* rhombohedral CrAl3O6 (R3), under 3 GPa pressure: HSE06 calculated VBM–CBM gap 5.40 eV